First-principles data

* Rh3NbTa2 in Pmma, no. 51: r2SCAN meta-GGA unscreened Drude ħω_p 5.20 eV, minimum unscreened plasma energy over polarizations 4.16 eV, lowest-energy plasmon 10.21 eV, plasmonic quality factor −ε_1/ε_2 at 633 nm 0.10, fraction of incident sunlight absorbed by an opaque specimen 35 %, luminous transmittance T_lum for a 10 nm thin film 18 %